Calculated properties

r²SCAN run on tantalum hemicarbide (No. 164), Pt diffusion via vacancies, occupying the Ta lattice site, associated with a missing Ta atom finished: Bader charge on Pt at the saddle point = -1.35 e, local magnetic moment on Pt in the transition state = 0 Bohr magnetons, relaxation volume at the saddle point = -5.4 Å³, shortest Pt-C interatomic distance at the saddle point = 2.25 angstrom, shortest Pt-Ta interatomic distance at the saddle point = 2.65 angstrom
r2SCAN on r2SCAN+rVV10 geometries run on bare (111)-oriented platinum surface, surface Pt atom (bonded to 9 Pt, and to Ga of the adsorbate; level with the adsorbate-free surface's top heavy atom; one of 3 alike) beside reacted GaEt3 (split into C2H5Ga (on Pt) and 2 × C2H5 (on Pt)), adsorbed at a surface density of 0.94 × 10¹⁴ per cm² (remark: other products may be lower) finished: initial-state Bader charge of Pt (no core hole) = -0.22 e, net Bader charge of the core-ionized platinum atom, core-hole charge included = -0.12 e
r²SCAN run on Pt interstitial in a-W64B20N16, starting positions at the largest voids, after relaxation, mean over sites (remark: a learned potential made the glass) finished: q_Bader(Pt) at the energy minimum = -1.07 e, volume assigned to platinum at rest by Bader partitioning of the charge density = 18.4 Å³, magnetic moment of Pt at its equilibrium site = 0 Bohr magnetons, d_NN of Pt at its relaxed site = 2.21 angstrom